Simulation summary

compound & space group & functional & remark & result \\
\hline
monoclinic Na$_{2}$Li$_{2}$HfO$_{4}$ & C2/m & PBEsol & - & incompressibility 74 GPa \\
rhombohedral CdZn$_{4}$SeTe$_{4}$ & R3m & OFR2 & doubtful: it includes the strain energy of another functional's geometry & heat of formation -0.50 eV/atom \\